Crystal  Symmetry  System  Theory  Result
Sc$_{32}$Mg$_{16}$BO$_{16}$  R3m  ISPIN = 1  DFT-r2SCAN  volume 17 Å^3/atom
NbRhGe  Pnma  -  DFT-r2SCAN  E$_{form}$ -0.7 eV/atom